Simulation summary

Within r²SCAN, interstitial N near the interface of amorphous SiO2 on amorphous InGaZnO4 (1.8 Å into the amorphous InGaZnO4 from interface 2, bonded to 1 Ga + 2 O at charge +3, bonded to 1 In + 1 O + 1 Si + 1 Zn at charge -1) (remark: one site in one model; one charge is only metastable; the glass itself may hold the carrier; includes a wider rearrangement of the stack; its depth differs with its charge; the same calculation in HSE06 missed its lab check) is found to have a Fermi level above the amorphous InGaZnO4 VBM at which charge states 0 and -1 have equal formation energy of 2.26 eV.
W replacing Ga near the interface of an amorphous Al2O3 layer on amorphous InGaZnO4 (at a depth of 0.6 Å in amorphous InGaZnO4 from interface 2, 5-fold coordinated by O) was studied in TASK (remark: one site in one model; one charge is only metastable; the glass itself may hold the carrier; not converged with the cell's size), where its Fermi level above the amorphous InGaZnO4 VBM at which charge states +1 and 0 have equal formation energy equals 2.61 eV.
O-deficient site (V_O) with 2 F added, close to the a-HfO2/a-InGaZnO4 interface (2.0 Å deep in a-InGaZnO4, measured from interface 2) was studied in TASK (remark: one site in one model; a metastable level in HSE06; the glass itself may hold the carrier; the defect moves or rebonds away from this site; involves a charge at which the stack's own anions bond to each other; the same calculation in HSE06 missed its lab check), where its Fermi level above the amorphous InGaZnO4 VBM at which charge states +2 and +1 have equal formation energy equals 0.94 eV.